According to r2SCAN, F on O's site next to La on Zr's site in HfZrO4 (Pc) (polar orthorhombic phase, Hf and Zr in alternate (001) planes, charge 0, on the O site with 2 Zr at 2.04 to 2.16 Å and 1 Hf at 2.13 Å) has a Bader charge of one O atom 2.4 Å from the defect center of -1.31 e, an average Bader charge of 2 O atoms 2.6 Å from the defect center of -1.34 e, a Bader charge of one O atom 2.7 Å from the defect center of -1.31 e, a Bader charge of one Zr atom 2.9 Å from the defect center of 2.67 e, a Bader charge of one Hf atom 2.9 Å from the defect center of 2.65 e and an average Bader charge of 3 O atoms 3.0 Å from the defect center of -1.33 e.
At the r2SCAN on r2SCAN+rVV10 geometries level, an O atom (bonded to Mo, and to Zn of the surface; one of 2 alike) of intact adsorbed MoO2Cl2 on fluorinated ZnO(10-10) (wurtzite) with F at 11.9 per nm² (coverage 0.75 per nm²) (remark: the surface is metastable, as it has a lower form; partly dissociated, with a bond stretched by over 18%; at best metastable, as a reacted form is lower; a bond of the surface opens) shows a ground-state partial charge on O from Bader analysis of -0.90 e, a Bader charge on core-ionised O, counting the hole's positive charge of -0.61 e, a Bader electrons gained by the adsorbate upon core-hole creation (overestimates the charge transfer) of 0.39 and a spread of initial-state O 1s binding-energy shifts over like sites (maximum minus minimum) of 0.13 eV.
At the r2SCAN level, iridium substituting for germanium in rutile GeO2 (P42/mnm, No. 136) (charge -1) shows an average Bader charge of 6 O atoms 2.0 Å from the defect center of -1.21 e, an average Bader charge of 2 Ge atoms 2.9 Å from the defect center of 2.59 e, an average Bader charge of 4 O atoms 3.3 Å from the defect center of -1.29 e and an average Bader charge of 3 Ge atoms 3.4 Å from the defect center of 2.58 e.
At the r2SCAN on r2SCAN+rVV10 geometries level, an O atom (in CH3AlClO3; bonded to C and O; accepting an H bond from O) of the adsorbed product of the step O-AlMeCl* + O3 → O-AlCl(OOOMe)* (earlier: AlMe2Cl monomer binds at O-H and loses Me as CH4) on hydroxylated alpha-phase Al2O3 (0001) with 15.3 × 10¹⁴ bridging OH groups per cm² (coverage 0.73 per nm²) (remark: the product may have lower forms) shows a ground-state partial charge on O from Bader analysis of -0.61 e.
At the r2SCAN level, a complex of aluminum substituting for yttrium and zirconium substituting for yttrium in C-type Y2O3 (charge +1, on the Y site with 6 O at 2.28 Å and the Y site with 6 O at 2.25 to 2.33 Å, atom: O with 1 Zr at 2.05 Å and 2 Y at 2.22 to 2.26 Å, 2.1 Å from the defect) shows a ground-state q_Bader(O) of -1.40 e and a defect-induced change in the Bader charge on oxygen of 0.07 e.
At the r2SCAN on r2SCAN+rVV10 geometries level, an O atom (in CH2O; bonded to C, and to 2 Ir of the surface) of the adsorbed product of the step OMe* → H2C=O* + H* (earlier: OMe is adsorbed alone) on bare Ir(111) (coverage 0.98 per nm²) (remark: the product may have lower forms) shows a ground-state partial charge on O from Bader analysis of -0.94 e, a Bader charge on core-ionised O, counting the hole's positive charge of -0.68 e and a Bader electrons gained by the adsorbate upon core-hole creation (overestimates the charge transfer) of 0.77.
At the r2SCAN level, a complex of lanthanum substituting for hafnium and a hydrogen interstitial defect in monoclinic HfO2 (charge 0, atom: O with 1 H at 0.98 Å, 2 Hf at 2.18 to 2.20 Å, 1 La at 2.50 Å and 1 O at 2.57 Å, 1.0 Å from the defect) shows a ground-state q_Bader(O) of -1.34 e and a defect-induced change in the Bader charge on oxygen of -0.05 e.
According to r2SCAN on r2SCAN+rVV10 geometries, a surface O atom (bonded to H, and to B of the adsorbate; donating an H bond to O; 0.5 Å above the adsorbate-free surface's top heavy atom) beside reacted BCl3 (split into BCl2HO (with OH from the slab, with no bond to the surface) and Cl (on Ge)) on Ge(100)-(2×1), with one OH and one H on each dimer, and every OH on the same side of the row (coverage 0.78 per nm²) (remark: other products may be lower) has a ground-state partial charge on O from Bader analysis of -1.49 e and a Bader charge on core-ionised O, counting the hole's positive charge of -0.98 e.
At the r2SCAN on r2SCAN+rVV10 geometries level, a surface O atom (bonded to H and Ga, and to Ga of the adsorbate; donating an H bond to O; 0.5 Å below the adsorbate-free surface's top heavy atom; one of 2 alike) beside the adsorbed product of the step O-H* + O-GaMe2* → (O)2GaMe* + CH4 (earlier: GaMe3 binds at O-H and loses Me as CH4) on hydroxylated (010) surface of β-Ga2O3 with OH densities of 5.8 nm⁻² (terminal) and 5.8 nm⁻² (bridging) (coverage 0.73 per nm²) (remark: the product may have lower forms) shows a ground-state partial charge on O from Bader analysis of -1.35 e and a Bader charge on core-ionised O, counting the hole's positive charge of -0.84 e.
At the r2SCAN on r2SCAN+rVV10 geometries level, an O atom (in F4HO2W; bonded to O and W) of the adsorbed product of the step O-WF5* + H2O2 → O-WF4(OOH)* + HF (earlier: WF6 binds at O-H and loses F as HF) on SiO2(101) (α-cristobalite, single SiOH: 4.9 nm⁻²) (coverage 0.61 per nm²) (remark: the product may have lower forms; less sure, as electrons probably drifted into a level that the hole pulls down) shows a Bader charge on core-ionised O, counting the hole's positive charge of -0.33 e and a Bader electrons gained by the adsorbate upon core-hole creation (overestimates the charge transfer) of 0.19.
At the r2SCAN level, a complex of aluminum substituting for silicon and an oxygen interstitial defect in 4H-SiC (4H polytype, charge +1, on the Si site with 4 C at 1.88 to 1.89 Å and the C site with 4 Si at 1.88 to 1.90 Å, atom: O with 1 C at 1.34 Å, 1 Si at 1.72 Å and 1 Al at 1.91 Å, part of the defect) shows a ground-state q_Bader(O) of -1.50 e.
At the r2SCAN on r2SCAN+rVV10 geometries level, a surface O atom (bonded to 2 La, and to Ta of the adsorbate; level with the adsorbate-free surface's top heavy atom) beside the adsorbed product of the step O-H* + O-Ta(NMe2)4* → (O)2Ta(NMe2)3* + HNMe2 (earlier: Ta(NMe2)5 binds at O-H and loses NMe2 as HNMe2) on hydroxylated (0001) slab of hexagonal La2O3 (OH coverage: 10.0 nm⁻²) (coverage 0.83 per nm²) (remark: one of several forms of this termination; the surface is metastable, as it has a lower form; the product may have lower forms; a little less sure, as it converged slowly) shows a Bader charge on core-ionised O, counting the hole's positive charge of -0.77 e.
According to r2SCAN on r2SCAN+rVV10 geometries, an O atom (in CO; bonded to C, and to 2 W of the surface) of reacted COS (split into CO (on W) and S (on W)) on pristine W(110) (coverage 0.88 per nm²) (remark: other products may be lower) has a ground-state partial charge on O from Bader analysis of -1.18 e, a Bader charge on core-ionised O, counting the hole's positive charge of -0.78 e and a Bader electrons gained by the adsorbate upon core-hole creation (overestimates the charge transfer) of 0.85.
At the r2SCAN level, a complex of aluminum substituting for indium and zirconium substituting for indium in c-In2O3 (charge +1, on the In site with 6 O at 2.18 Å and the In site with 6 O at 2.13 to 2.23 Å, atom: O with 1 Al at 2.03 Å, 1 Zr at 2.08 Å and 2 In at 2.30 to 2.32 Å, 2.0 Å from the defect) shows a ground-state q_Bader(O) of -1.40 e and a defect-induced change in the Bader charge on oxygen of -0.11 e.
According to r2SCAN, a complex of hafnium substituting for zirconium and tantalum substituting for zirconium in monoclinic ZrO2 (P21/c, No. 14) (charge +1) has a Bader charge of one O atom 1.2 Å from the defect center of -1.27 e, a Bader charge of one O atom 1.3 Å from the defect center of -1.32 e, a Bader charge of one O atom 2.5 Å from the defect center of -1.25 e, an average Bader charge of 2 O atoms 2.7 Å from the defect center of -1.35 e, a Bader charge of one O atom 2.9 Å from the defect center of -1.36 e and a Bader charge of one O atom 3.0 Å from the defect center of -1.26 e.
At the r2SCAN on r2SCAN+rVV10 geometries level, a surface O atom (bonded to Ti, and to Ti of the adsorbate; level with the adsorbate-free surface's top heavy atom) beside the adsorbed product of the step O-H* + TiF4 → O-TiF3* + HF on hydroxylated anatase TiO2(001) surface (4.7 terminal OH/nm²) (coverage 0.78 per nm²) (remark: the real surface's full reconstruction is left out; the product may have lower forms) shows a ground-state partial charge on O from Bader analysis of -1.07 e and a Bader charge on core-ionised O, counting the hole's positive charge of -0.68 e.
At the r2SCAN on r2SCAN+rVV10 geometries level, an O atom (bonded to C; one of 5 alike) of intact adsorbed Mo(CO)6 on bare Cu2O(111) (coverage 0.81 per nm²) (remark: another termination may be more stable; the surface is metastable, as it has a lower form; partly dissociated, with a bond stretched by over 18%; includes a rearrangement of the slab; a bond of the surface opens; less sure, as electrons probably drifted into a level that the hole pulls down) shows a Bader charge on core-ionised O, counting the hole's positive charge of -0.70 e and a Bader electrons gained by the adsorbate upon core-hole creation (overestimates the charge transfer) of 0.35.
At the r2SCAN on r2SCAN+rVV10 geometries level, an O atom (bonded to 3 Al of the surface) of reacted N2O (split into N2 (with no bond to the surface) and O (on Al)) on pristine Al(111) (coverage 0.91 per nm²) (remark: other products may be lower) shows a ground-state partial charge on O from Bader analysis of -1.76 e, a Bader charge on core-ionised O, counting the hole's positive charge of -1.08 e and a Bader electrons gained by the adsorbate upon core-hole creation (overestimates the charge transfer) of 0.32.
According to r2SCAN, a complex of phosphorus substituting for silicon and an oxygen vacancy in zircon-type HfSiO4 (charge +1) has a Bader charge of one O atom 4.7 Å from the defect center of -1.46 e.
At the r2SCAN level, cleavage through a sheet of interstitial O in the (111) plane of CoSi2 (Fm-3m) (fluorite-type structure, 2.05 O per nm² or 1 per 4 primitive cells of the plane, neutral cell, cut between atomic planes 1.53 Å apart, with Si outermost on both sides, with O on the relaxed surface after cleaving) shows an O Bader charge of -1.36 e, a d_min(O-Si) of 1.607 angstrom and a vertical position of O with respect to the outermost host atom (positive outward) of 1.00 angstrom.